DFT results

Within GGA-PBEsol, AuMnTe4 (#10) is found to have a largest atom-resolved magnetic moment of 2.46 μB, a saturation magnetization of 0.17 T, a Fermi-level spin polarization magnitude of 14 % and a ferromagnetic stabilization energy relative to the lowest competing magnetic order of 10 meV per magnetic atom.